Relaxed structures from a DFT study of interstitial H in amorphous In-La oxide (In:La = 5:1)

They can include metastable forms and reference structures, such as a clean host or a free molecule. Learned potentials proposed many of the starting structures, and made any amorphous part.

A periodic cell (HIn50La10O90, charge -1), relaxed in r2SCAN:
151
Lattice="12.7897 0 0 0 12.7897 0 0 0 12.7897" pbc="T T T"
O 9.859 5.488 0.32
O 1.577 12.095 0.427
O 2.825 1.711 0.478
In 6.121 1.748 0.565
O 3.261 5.575 0.573
La 3.434 7.858 0.628
In 3.646 12.208 0.596
La 7.487 6.778 0.826
O 7.461 9.278 0.874
O 4.529 10.28 0.949
O 10.743 8.62 1.032
In 9.365 10.207 1.313
In 9.061 3.653 1.39
O 5.008 3.426 1.47
O 0.329 7.027 1.472
O 9.03 12.366 1.52
O 11.77 11.257 1.571
In 10.963 6.616 1.726
O 5.155 0.227 1.803
In 12.638 9.231 1.833
H 5.89 12.369 1.804
O 7.571 2.146 1.915
In 10.896 0.462 1.963
O 0.114 1.226 2.047
O 1.485 3.929 2.243
O 5.554 7.38 2.22
In 3.203 2.66 2.337
O 7.705 4.873 2.414
O 10.46 2.603 2.479
In 1.04 12.034 2.494
O 1.696 10.001 2.579
O 9.232 7.056 2.839
In 12.448 3.101 2.901
O 11.88 5.165 3.006
O 2.811 7.35 3.004
In 1.271 5.892 3.147
La 6.398 9.406 3.15
In 6.497 3.29 3.326
O 8.697 10.281 3.292
O 2.69 0.524 3.353
In 7.985 12.621 3.546
In 4.611 6.232 3.682
O 10.126 0.396 3.946
O 4.657 2.328 3.917
O 11.705 9.275 3.899
In 4.703 0.117 4.026
In 2.872 9.192 4.112
In 9.588 8.616 4.227
In 8.089 5.91 4.342
O 4.541 10.477 4.304
O 0.183 12.226 4.354
O 7.678 1.903 4.521
O 3.139 4.894 4.484
O 6.077 5.007 4.619
O 7.359 7.937 4.617
In 9.777 2.348 4.721
O 11.983 3.017 4.987
O 9.396 4.397 4.978
In 11.379 5.208 5.109
O 0.527 6.284 5.115
O 4.403 7.568 5.334
In 1.564 0.52 5.38
O 10.667 7.146 5.408
La 11.02 11.544 5.415
O 8.25 12.12 5.628
In 4.217 3.414 5.718
In 12.457 8.37 5.676
O 1.736 8.774 5.78
O 5.267 0.089 6.043
O 9.721 9.536 6.116
O 2.792 11.738 6.158
O 2.783 1.936 6.306
In 7.184 1.087 6.439
La 2.528 6.497 6.364
In 4.794 10.811 6.43
O 8.294 6.387 6.594
O 5.974 2.825 6.777
O 0.107 0.899 6.95
O 9.328 2.081 6.865
La 6.207 7.283 6.85
O 12.566 10.339 6.928
In 12.398 2.885 7.216
O 11.281 4.643 7.169
O 6.483 9.729 7.205
In 8.348 10.811 7.269
O 3.951 4.725 7.43
In 9.82 7.696 7.356
In 1.795 10.296 7.448
In 3.605 0.513 7.672
O 12.016 7.838 7.741
O 3.687 9.412 7.75
La 8.878 4.387 7.789
O 10.39 11.752 7.789
O 7.698 12.694 8.21
O 0.832 4.207 8.324
In 9.677 0.775 8.463
O 4.937 11.841 8.527
In 5.539 3.736 8.64
In 12.301 5.92 8.61
O 9.188 9.35 8.648
O 6.931 5.415 8.743
O 2.026 6.555 8.68
In 11.451 10.073 8.706
O 2.017 12.154 8.665
O 10.097 6.279 8.899
In 0.23 0.428 9.044
O 11.516 1.923 9.092
O 4.152 1.983 9.114
O 5.231 7.731 9.119
In 2.695 4.613 9.217
In 5.38 9.872 9.152
O 7.212 2.602 9.29
O 1.343 9.301 9.476
In 3.105 8.016 9.711
La 6.22 0.422 10.006
O 12.339 11.527 10.094
O 4.614 5.04 10.222
O 9.672 4.056 10.307
O 9.292 0.965 10.447
In 6.289 6.491 10.447
O 11.116 9.063 10.552
O 6.954 10.233 10.556
In 8.932 9.293 10.71
O 1.335 0.937 10.803
O 12.222 6.193 10.815
La 2.087 11.176 10.841
O 4.01 9.643 10.86
In 10.054 6.031 10.988
In 0.198 8.212 10.999
In 3.287 1.802 11.069
In 10.838 2.399 11.135
In 7.789 3.414 11.054
O 2.47 3.769 11.137
O 8.354 7.331 11.222
O 4.04 12.599 11.377
O 2.062 7.29 11.504
O 5.393 2.532 11.574
O 6.807 4.988 12.039
O 9.579 10.853 12.031
In 11.706 11.126 12.092
O 6.864 0.113 12.244
O 5.551 7.562 12.183
In 8.926 0.156 12.297
O 12.421 3.16 12.318
In 4.63 4.431 12.309
In 5.876 9.708 12.253
O 11.307 0.502 12.488
O 9.032 2.48 12.474
La 1.076 5.076 12.464
O 0.461 9.696 12.455
In 0.672 1.344 12.765

A periodic cell (HIn50La10O90, charge -1), relaxed in HSE06:
151
Lattice="12.7897 0 0 0 12.7897 0 0 0 12.7897" pbc="T T T"
In 0.651 1.365 0
O 9.868 5.522 0.308
O 2.594 2.172 0.391
O 3.246 5.477 0.508
O 1.773 12.181 0.512
In 6.112 1.722 0.557
In 3.794 11.887 0.555
La 3.445 7.732 0.662
La 7.504 6.717 0.83
O 7.459 9.189 0.848
O 4.626 10.059 0.989
O 10.737 8.694 1.075
In 9.286 10.196 1.282
In 9.096 3.636 1.385
O 5.034 3.419 1.492
O 0.272 7.118 1.528
O 9.062 12.348 1.507
O 11.888 11.321 1.587
O 5.088 0.216 1.721
In 10.937 6.665 1.719
O 7.573 2.157 1.87
In 12.622 9.3 1.866
H 5.875 12.456 1.929
In 10.917 0.439 1.998
O 0.107 1.255 2.064
O 5.54 7.283 2.236
In 3.186 2.73 2.325
O 1.455 3.993 2.356
O 7.76 4.859 2.393
O 10.456 2.585 2.497
In 1.1 12.087 2.514
O 1.692 10.022 2.609
O 9.21 7.09 2.833
In 12.427 3.123 2.921
O 11.803 5.18 2.988
O 2.801 7.307 3.038
In 1.166 5.954 3.124
La 6.356 9.353 3.12
In 6.522 3.289 3.296
O 8.626 10.267 3.258
O 2.709 0.573 3.404
In 7.967 12.591 3.552
In 4.614 6.191 3.748
O 4.671 2.36 3.898
O 11.678 9.328 3.945
In 4.742 0.206 4.021
O 10.116 0.379 3.962
In 2.823 9.161 4.124
In 9.554 8.643 4.225
In 8.077 5.924 4.336
O 4.533 10.323 4.336
O 0.211 12.253 4.368
O 7.672 1.887 4.503
O 3.196 4.838 4.554
O 6.131 4.976 4.586
O 7.333 7.929 4.615
In 9.752 2.345 4.723
O 11.938 3.045 4.989
O 9.358 4.4 4.978
In 11.324 5.222 5.099
O 0.476 6.286 5.087
In 1.603 0.508 5.405
O 10.638 7.167 5.391
O 4.394 7.444 5.428
La 11.055 11.533 5.405
O 8.227 12.124 5.625
In 4.248 3.375 5.738
In 12.443 8.367 5.678
O 1.725 8.728 5.797
O 5.267 0.059 6.035
O 9.697 9.559 6.106
O 2.791 11.707 6.179
O 2.847 1.891 6.326
In 7.184 1.073 6.434
La 2.482 6.408 6.354
In 4.791 10.797 6.409
O 8.279 6.417 6.607
O 5.983 2.79 6.814
O 9.287 2.092 6.865
La 6.194 7.313 6.88
O 12.577 10.331 6.949
O 0.171 0.97 6.962
In 12.409 2.936 7.187
O 11.205 4.637 7.159
O 6.492 9.748 7.213
In 9.801 7.725 7.339
In 8.349 10.838 7.262
O 3.97 4.67 7.452
In 1.805 10.269 7.463
In 3.613 0.481 7.698
O 11.991 7.832 7.713
O 10.411 11.795 7.749
La 8.845 4.411 7.756
O 3.714 9.447 7.769
O 0.858 4.394 8.079
O 7.709 12.707 8.223
In 9.678 0.794 8.445
O 4.956 11.848 8.544
In 12.217 5.933 8.573
O 9.229 9.398 8.641
In 5.519 3.694 8.675
O 6.896 5.385 8.728
O 2.156 6.627 8.663
In 11.436 10.112 8.705
O 2.006 12.152 8.67
O 10.057 6.311 8.89
In 0.23 0.443 9.033
O 11.558 1.967 9.057
In 2.689 4.676 9.146
In 5.397 9.897 9.149
O 4.176 1.911 9.16
O 5.265 7.758 9.166
O 7.189 2.59 9.355
O 1.373 9.321 9.5
In 3.136 8.058 9.751
La 6.181 0.45 10.009
O 12.316 11.551 10.079
O 9.698 4.077 10.281
O 4.614 4.983 10.267
O 9.397 0.973 10.438
In 6.279 6.432 10.43
O 11.135 9.059 10.534
O 6.97 10.16 10.565
In 8.956 9.275 10.693
O 1.305 0.886 10.836
O 12.23 6.206 10.768
La 2.051 11.218 10.837
O 2.267 3.736 10.887
O 4.04 9.676 10.895
In 10.066 6.043 10.975
In 0.218 8.231 11.007
In 3.23 1.827 11.101
In 10.87 2.417 11.089
In 7.865 3.408 11.053
O 8.363 7.326 11.219
O 4.02 12.614 11.435
O 2.062 7.317 11.534
O 5.295 2.496 11.62
O 6.849 4.936 12.034
O 9.578 10.849 12.019
In 11.686 11.142 12.089
O 6.93 0.178 12.193
O 5.531 7.429 12.188
In 5.904 9.52 12.205
In 8.976 0.183 12.291
O 12.379 3.16 12.305
In 4.713 4.406 12.346
La 1.117 4.961 12.382
O 0.456 9.768 12.427
O 11.322 0.484 12.511
O 9.095 2.495 12.462

A periodic cell (HIn50La10O90, charge -1), relaxed in r2SCAN:
151
Lattice="12.7897 0 0 0 12.7897 0 0 0 12.7897" pbc="T T T"
O 2.578 2.383 0.295
O 9.928 5.388 0.333
O 1.842 12.233 0.537
O 3.379 5.506 0.558
In 6.126 1.605 0.66
La 3.552 7.777 0.675
In 3.955 11.988 0.685
O 7.597 9.226 0.821
La 7.555 6.75 0.87
O 10.799 8.539 0.986
O 4.734 10.106 1.004
In 9.47 10.18 1.329
In 9.171 3.562 1.366
O 11.582 11.145 1.448
O 5.183 3.5 1.51
O 0.378 7.051 1.532
O 9.089 12.39 1.461
In 11.032 6.567 1.709
O 4.578 0.808 1.754
In 12.638 9.26 1.813
In 10.984 0.354 1.953
O 0.127 1.14 2.027
O 7.615 1.982 2.042
O 5.598 7.324 2.209
In 3.308 2.69 2.268
O 1.518 3.98 2.271
O 7.841 4.768 2.376
O 10.509 2.475 2.501
O 1.616 10.028 2.576
In 1.432 12.187 2.615
O 9.295 7.034 2.827
In 12.528 3.057 2.876
H 3.444 11.647 2.936
O 11.87 5.099 2.987
In 1.312 5.899 3.149
O 2.87 7.363 3.08
La 6.429 9.582 3.093
In 8.08 0.167 3.214
In 6.543 3.336 3.326
O 8.787 10.349 3.295
O 6.347 11.978 3.499
O 2.463 1.096 3.596
In 4.683 6.253 3.736
In 4.523 0.202 3.865
O 10.074 0.299 4.031
O 4.782 2.385 3.995
O 11.707 9.344 3.958
In 2.768 9.247 4.081
In 9.549 8.632 4.221
In 8.151 5.923 4.327
O 0.285 12.228 4.345
O 3.16 4.895 4.475
O 4.603 9.979 4.529
O 6.203 5.036 4.566
O 7.421 7.961 4.599
O 7.785 1.82 4.655
In 9.908 2.325 4.761
O 9.416 4.356 4.949
O 12.049 2.987 4.965
In 11.389 5.212 5.065
O 0.518 6.306 5.078
O 10.676 7.182 5.383
La 11.208 11.443 5.367
In 1.498 0.665 5.501
O 4.485 7.255 5.569
In 4.092 3.411 5.716
In 12.492 8.327 5.663
O 1.756 8.763 5.812
O 5.121 0.105 5.934
O 9.65 9.6 6.105
O 2.747 11.772 6.161
In 6.815 1.225 6.374
La 2.529 6.48 6.376
In 4.788 10.824 6.406
O 2.756 1.985 6.522
O 8.364 6.357 6.581
O 5.914 3.002 6.748
O 9.922 2.195 6.934
La 6.293 7.334 6.873
O 0.031 0.902 7.039
O 12.61 10.336 6.953
O 11.24 4.776 7.119
O 6.541 9.799 7.233
In 12.113 2.86 7.255
In 9.868 7.635 7.348
In 8.431 10.699 7.425
O 3.881 4.684 7.472
In 1.832 10.303 7.484
In 3.594 0.486 7.742
O 7.791 12.732 7.651
La 8.887 4.404 7.801
O 12.005 7.861 7.753
O 3.729 9.459 7.768
O 10.348 11.686 7.799
O 0.682 4.145 8.296
In 9.681 0.758 8.444
O 5.05 11.885 8.499
In 12.318 5.924 8.64
In 5.501 3.769 8.68
O 6.917 5.446 8.71
O 1.95 6.552 8.701
O 9.278 9.233 8.693
In 11.528 10 8.728
O 2.057 12.13 8.726
O 10.108 6.244 8.949
In 0.265 0.429 9.097
In 2.58 4.576 9.11
O 4.277 1.907 9.194
O 7.232 2.616 9.166
O 5.206 7.726 9.153
In 5.368 9.881 9.158
O 11.438 1.79 9.298
O 1.388 9.29 9.525
In 3.117 7.985 9.758
La 6.28 0.402 10.053
O 12.364 11.497 10.055
O 8.782 0.674 10.287
O 9.677 3.969 10.338
O 4.64 4.98 10.297
In 6.311 6.461 10.447
O 7.027 10.196 10.481
O 11.195 9.078 10.626
O 1.362 0.873 10.847
In 8.994 9.202 10.756
O 2.309 3.699 10.882
O 12.255 6.172 10.854
O 4.075 9.683 10.905
La 2.125 11.185 10.944
In 7.757 3.319 11.025
In 10.096 5.949 11.029
In 3.302 1.828 11.11
In 0.264 8.164 11.093
In 10.873 2.404 11.247
O 8.408 7.27 11.25
O 4.091 12.649 11.472
O 5.622 2.494 11.619
O 2.141 7.283 11.554
O 6.931 4.977 12.021
O 9.562 10.801 12.013
In 11.675 11.054 12.004
In 8.899 0.061 12.235
O 5.626 7.52 12.178
In 6.016 9.636 12.214
O 11.257 0.472 12.387
In 4.835 4.41 12.376
O 6.805 12.724 12.361
O 9.005 2.352 12.451
O 12.372 3.138 12.481
La 1.248 4.877 12.504
O 0.536 9.758 12.456
In 0.719 1.339 12.784

A periodic cell (HIn50La10O90, charge -1), relaxed in HSE06:
151
Lattice="12.7897 0 0 0 12.7897 0 0 0 12.7897" pbc="T T T"
In 0.716 1.338 0.004
O 2.56 2.393 0.291
O 9.945 5.396 0.337
O 3.379 5.484 0.516
O 1.839 12.235 0.564
In 6.115 1.588 0.655
La 3.583 7.732 0.686
In 3.939 11.97 0.686
O 7.583 9.214 0.832
La 7.56 6.747 0.865
O 10.794 8.547 1.029
O 4.722 10.096 0.982
In 9.458 10.179 1.322
In 9.179 3.562 1.362
O 11.568 11.153 1.445
O 9.086 12.394 1.449
O 5.16 3.483 1.505
O 0.354 7.072 1.578
O 4.567 0.793 1.734
In 11.027 6.569 1.724
In 12.629 9.278 1.812
In 10.973 0.357 1.946
O 0.109 1.151 2.025
O 7.598 1.983 2.027
O 5.595 7.302 2.216
In 3.298 2.674 2.262
O 1.512 3.984 2.292
O 7.84 4.761 2.342
O 10.505 2.476 2.495
O 1.583 10.051 2.613
In 1.423 12.207 2.634
O 9.293 7.016 2.839
In 12.518 3.06 2.892
O 11.864 5.098 2.996
H 3.449 11.64 2.964
O 2.873 7.351 3.088
La 6.436 9.575 3.088
In 8.081 0.185 3.196
In 1.294 5.907 3.153
In 6.528 3.341 3.287
O 8.787 10.309 3.279
O 6.362 11.971 3.447
O 2.466 1.095 3.595
In 4.542 0.199 3.841
In 4.695 6.26 3.771
O 10.071 0.295 4.028
O 4.792 2.374 3.985
O 11.706 9.352 3.994
In 2.753 9.238 4.076
In 9.545 8.616 4.224
In 8.143 5.915 4.324
O 0.286 12.258 4.366
O 3.191 4.889 4.505
O 6.22 5.018 4.532
O 4.599 9.929 4.523
O 7.791 1.811 4.646
O 7.417 7.95 4.593
In 9.9 2.323 4.776
O 9.411 4.358 4.939
O 12.023 2.995 4.966
In 11.376 5.214 5.068
O 0.524 6.292 5.083
La 11.213 11.41 5.339
O 10.685 7.185 5.386
In 1.524 0.65 5.52
O 4.51 7.212 5.618
In 4.101 3.386 5.716
In 12.504 8.31 5.67
O 1.764 8.743 5.813
O 5.14 0.059 5.892
O 9.633 9.601 6.095
O 2.748 11.764 6.189
In 6.801 1.204 6.341
La 2.541 6.455 6.378
In 4.782 10.809 6.384
O 2.807 1.939 6.516
O 8.371 6.375 6.591
O 5.899 2.962 6.763
O 9.925 2.215 6.949
La 6.317 7.371 6.892
O 12.614 10.328 6.961
O 0.09 0.962 7.076
O 11.221 4.776 7.117
O 6.544 9.819 7.234
In 12.102 2.876 7.264
In 9.875 7.648 7.344
In 8.434 10.713 7.407
O 3.855 4.632 7.482
In 1.834 10.295 7.495
O 7.811 12.743 7.61
O 12.004 7.849 7.746
In 3.599 0.463 7.769
La 8.883 4.43 7.812
O 3.745 9.5 7.766
O 10.353 11.702 7.762
O 0.661 4.188 8.298
In 9.682 0.759 8.432
O 5.08 11.912 8.511
In 12.283 5.931 8.637
In 5.491 3.769 8.677
O 6.896 5.461 8.691
O 2.018 6.569 8.696
O 9.29 9.26 8.681
In 11.513 10.034 8.719
O 2.055 12.127 8.744
O 10.096 6.255 8.95
In 0.268 0.437 9.111
In 2.564 4.588 9.109
O 4.275 1.892 9.215
O 7.222 2.65 9.2
O 5.215 7.752 9.163
In 5.369 9.909 9.158
O 11.433 1.782 9.308
O 1.411 9.296 9.532
In 3.132 7.996 9.78
La 6.278 0.448 10.057
O 12.354 11.508 10.054
O 8.777 0.65 10.265
O 9.683 3.985 10.348
O 4.65 4.968 10.301
In 6.291 6.455 10.437
O 7.025 10.151 10.493
O 11.201 9.09 10.6
In 9 9.2 10.739
O 12.253 6.199 10.839
O 1.355 0.861 10.865
O 2.302 3.692 10.862
O 4.076 9.697 10.892
La 2.121 11.187 10.946
In 7.768 3.342 11.039
In 10.103 5.958 11.034
In 3.287 1.822 11.113
In 0.271 8.185 11.078
In 10.877 2.41 11.243
O 8.432 7.278 11.261
O 4.072 12.654 11.49
O 5.625 2.498 11.634
O 2.138 7.31 11.571
O 6.93 4.989 12.015
O 9.56 10.791 12.011
In 11.664 11.064 11.999
In 8.905 0.06 12.218
O 5.627 7.504 12.178
In 6.012 9.609 12.212
O 6.822 12.754 12.333
O 11.24 0.473 12.383
O 9.017 2.365 12.441
In 4.852 4.398 12.372
O 0.508 9.774 12.446
O 12.387 3.13 12.452
La 1.264 4.854 12.489

A periodic cell (HIn50La10O90, charge -1), relaxed in r2SCAN:
151
Lattice="12.7897 0 0 0 12.7897 0 0 0 12.7897" pbc="T T T"
O 3.237 5.403 0.295
O 9.83 5.463 0.296
O 2.708 2.351 0.421
O 1.72 12.346 0.492
La 3.48 7.663 0.583
In 3.592 0.433 0.748
La 7.467 6.759 0.845
O 7.471 9.256 0.832
In 6.218 0.809 0.944
O 10.733 8.684 1.001
O 4.668 9.9 1.113
H 4.188 10.728 1.226
In 9.047 3.614 1.349
In 9.318 10.204 1.281
O 0.207 7.079 1.374
O 9.073 12.399 1.52
O 11.888 11.282 1.585
O 7.389 2.244 1.728
In 10.859 6.663 1.671
In 12.631 9.237 1.832
In 10.963 0.441 1.98
O 4.981 4.279 1.972
O 0.124 1.286 2.082
O 1.314 4.118 2.188
O 5.555 7.365 2.206
O 10.396 2.566 2.502
In 3.218 3.276 2.494
O 7.816 4.857 2.462
In 1.101 11.954 2.487
O 1.726 9.892 2.59
O 9.165 7.147 2.807
O 6.278 12.203 2.776
In 12.368 3.157 2.875
O 2.774 7.162 2.931
O 11.696 5.21 2.99
In 1.008 6.031 3.045
La 6.366 9.449 3.114
In 6.519 3.299 3.292
O 8.706 10.333 3.273
O 2.67 0.359 3.38
In 4.649 6.028 3.534
In 8.199 12.542 3.56
O 4.673 2.235 3.787
In 4.646 0.053 3.924
O 11.692 9.248 3.905
O 10.233 0.383 3.989
In 2.901 8.985 4.113
In 9.544 8.644 4.244
O 4.491 10.351 4.32
O 0.216 12.164 4.345
O 7.688 1.778 4.401
O 3.177 4.592 4.36
In 8.081 5.934 4.362
O 7.354 7.96 4.639
In 9.753 2.348 4.715
O 6.12 4.971 4.687
O 11.952 3.054 4.967
O 9.325 4.375 5.031
In 11.29 5.199 5.129
O 0.438 6.264 5.056
O 4.314 7.391 5.22
In 1.605 0.457 5.364
O 10.614 7.145 5.415
La 11.102 11.516 5.441
O 8.202 12.043 5.592
In 4.309 3.29 5.687
In 12.445 8.358 5.688
O 1.739 8.673 5.804
O 5.295 0.008 5.901
O 9.738 9.547 6.124
O 2.802 11.704 6.228
O 2.847 1.868 6.294
La 2.454 6.302 6.266
In 7.18 1.007 6.386
In 4.811 10.779 6.395
O 8.245 6.384 6.621
O 9.242 2.043 6.823
O 6.024 2.74 6.771
La 6.113 7.191 6.808
O 0.152 0.916 6.927
O 12.609 10.324 6.949
In 12.464 2.918 7.156
O 11.195 4.585 7.193
O 6.506 9.681 7.18
In 8.358 10.791 7.277
O 4.035 4.699 7.359
In 9.766 7.689 7.354
In 1.828 10.255 7.5
In 3.602 0.452 7.687
O 11.976 7.843 7.739
La 8.807 4.353 7.82
O 3.747 9.41 7.751
O 10.416 11.767 7.765
O 0.941 4.447 7.902
O 7.693 12.66 8.198
In 9.66 0.774 8.42
O 4.985 11.845 8.512
In 5.542 3.667 8.634
In 12.23 5.916 8.558
O 2.167 6.671 8.572
O 6.836 5.396 8.694
O 9.263 9.363 8.656
In 11.456 10.066 8.706
O 2.035 12.166 8.736
O 10.046 6.259 8.891
In 0.208 0.406 9.026
O 11.534 1.966 9.031
O 4.195 1.957 9.093
In 2.744 4.746 9.097
In 5.458 9.848 9.106
O 5.224 7.695 9.154
O 7.166 2.543 9.366
O 1.409 9.371 9.52
In 3.147 8.104 9.697
La 6.184 0.4 10.063
O 12.319 11.523 10.071
O 9.521 4.022 10.331
O 4.609 4.781 10.323
O 9.326 0.95 10.405
In 6.226 6.38 10.458
O 7.028 10.142 10.484
O 11.168 9.064 10.579
O 2.02 3.729 10.695
O 12.215 6.186 10.74
In 8.98 9.233 10.714
O 1.226 0.941 10.838
In 3.099 1.971 10.886
O 4.123 9.763 10.89
In 10.011 5.973 10.973
In 0.244 8.228 10.996
La 2.182 11.277 10.981
In 10.8 2.438 11.052
In 7.671 3.225 11.231
O 8.359 7.305 11.232
O 3.939 0.105 11.396
O 2.085 7.311 11.448
O 5.704 2.377 11.974
O 9.622 10.821 12.025
O 6.851 4.988 12.068
In 11.733 11.088 12.066
In 9.038 0.113 12.247
O 5.552 7.535 12.157
In 5.946 9.678 12.191
O 6.99 12.478 12.192
O 12.291 3.183 12.328
La 1.065 4.994 12.34
O 11.321 0.443 12.496
O 9.131 2.372 12.496
In 4.859 4.231 12.545
O 0.537 9.754 12.456
In 0.56 1.413 12.78

A periodic cell (HIn50La10O90, charge -1), relaxed in HSE06:
151
Lattice="12.7897 0 0 0 12.7897 0 0 0 12.7897" pbc="T T T"
In 0.55 1.404 0.005
O 3.209 5.359 0.283
O 9.84 5.478 0.295
O 2.692 2.347 0.435
O 1.744 12.349 0.514
La 3.477 7.597 0.61
In 3.599 0.45 0.745
La 7.463 6.734 0.84
O 7.44 9.229 0.822
In 6.226 0.822 0.923
O 10.709 8.709 1.058
O 4.643 9.845 1.094
H 4.127 10.647 1.181
In 9.265 10.2 1.264
In 9.069 3.603 1.35
O 0.172 7.108 1.421
O 9.096 12.387 1.521
O 11.934 11.298 1.615
O 7.396 2.248 1.708
In 10.842 6.67 1.685
O 4.995 4.297 1.938
In 12.601 9.256 1.86
In 10.982 0.423 2.01
O 0.123 1.307 2.087
O 1.299 4.134 2.205
O 5.552 7.336 2.212
O 7.839 4.853 2.434
O 10.402 2.56 2.508
In 3.225 3.343 2.45
In 1.115 11.949 2.504
O 1.691 9.883 2.618
O 9.157 7.143 2.821
O 6.292 12.197 2.766
In 12.364 3.16 2.9
O 11.681 5.207 2.994
In 0.986 6.041 3.048
O 2.771 7.152 2.955
La 6.348 9.43 3.099
In 6.524 3.303 3.255
O 8.672 10.311 3.258
O 2.701 0.278 3.411
In 4.669 6.027 3.574
In 8.205 12.528 3.56
O 4.668 2.256 3.74
In 4.687 0.106 3.895
O 10.234 0.38 4.001
O 11.675 9.278 3.954
In 2.865 8.973 4.117
In 9.53 8.645 4.247
O 4.496 10.235 4.345
O 7.689 1.771 4.385
O 3.207 4.577 4.353
In 8.076 5.93 4.354
O 0.215 12.197 4.356
O 7.335 7.947 4.632
In 9.739 2.348 4.721
O 6.152 4.941 4.65
O 11.935 3.066 4.978
O 9.319 4.381 5.024
In 11.275 5.205 5.129
O 0.435 6.254 5.053
O 4.323 7.301 5.285
In 1.632 0.425 5.378
O 10.615 7.152 5.411
La 11.109 11.488 5.426
O 8.241 12.059 5.593
In 4.311 3.258 5.67
In 12.448 8.341 5.698
O 1.737 8.648 5.813
O 5.337 12.749 5.844
O 9.711 9.547 6.122
O 2.909 1.806 6.272
La 2.455 6.269 6.27
O 2.802 11.684 6.266
In 7.183 0.999 6.372
In 4.8 10.776 6.378
O 8.251 6.409 6.626
O 9.225 2.065 6.829
O 6.007 2.705 6.768
La 6.134 7.247 6.816
O 0.238 0.971 6.965
O 12.612 10.309 6.97
In 12.459 2.94 7.167
O 11.175 4.587 7.189
O 6.506 9.71 7.185
In 8.358 10.81 7.268
O 3.99 4.617 7.356
In 9.772 7.708 7.351
In 1.829 10.238 7.523
In 3.58 0.434 7.723
O 11.973 7.821 7.728
O 10.432 11.796 7.736
La 8.797 4.383 7.807
O 3.759 9.438 7.764
O 0.909 4.487 7.928
O 7.703 12.674 8.197
In 9.659 0.786 8.405
O 5 11.872 8.509
In 5.53 3.653 8.615
In 12.18 5.914 8.557
O 2.276 6.678 8.561
O 6.804 5.391 8.659
O 9.27 9.396 8.654
In 11.44 10.111 8.711
O 2.029 12.159 8.766
O 10.024 6.277 8.89
In 0.212 0.42 9.04
O 11.555 1.987 9.011
O 4.184 1.947 9.11
In 2.743 4.745 9.093
In 5.459 9.883 9.104
O 5.256 7.732 9.168
O 7.154 2.554 9.383
O 1.431 9.368 9.535
In 3.169 8.113 9.717
La 6.17 0.435 10.058
O 12.312 11.543 10.077
O 9.511 4.05 10.319
O 4.611 4.782 10.306
O 9.422 0.951 10.397
In 6.205 6.36 10.429
O 7.01 10.119 10.512
O 11.171 9.071 10.553
O 2.034 3.731 10.689
O 12.204 6.201 10.731
In 8.978 9.248 10.704
O 1.222 0.937 10.858
In 3.083 1.964 10.892
O 4.118 9.767 10.883
In 10.803 2.484 11.011
In 9.999 5.991 10.973
In 0.245 8.248 10.988
La 2.174 11.283 10.995
In 7.667 3.235 11.234
O 8.376 7.329 11.247
O 3.93 0.111 11.402
O 2.075 7.322 11.467
O 5.695 2.404 11.966
O 6.852 5 12.039
O 9.625 10.822 12.027
In 11.727 11.098 12.075
O 7.05 12.593 12.147
In 9.085 0.144 12.247
O 5.522 7.472 12.155
In 5.912 9.58 12.172
O 12.304 3.17 12.28
La 1.05 4.982 12.304
O 0.508 9.769 12.448
O 11.332 0.422 12.538
O 9.146 2.404 12.472
In 4.863 4.245 12.518
